DFT (LDA) gives ScSb3Se4Te2 in R3m (+1% biaxial strain in the (0001) plane, other dimensions held) an E(ε) − E(0) of 1.944 meV atom⁻¹ and an avg. in-plane stress (+ = tension) of 1.140 GPa.

PET-OMat-S (machine-learned potential) gives rock-salt NTi (ε_[001] = +1%, uniaxial) an E(ε) − E(0) of 1.284 meV atom⁻¹ and an applied uniaxial stress (σ > 0 for tension) of 4.241 GPa.